1. B diffusion along the Σ11 (332)[1-10] symmetric tilt grain boundary in bcc Mo: r2SCAN (remark: this method missed its lab check) segregation energy from its most stable site in bulk Mo (negative if bound) -2.37 eV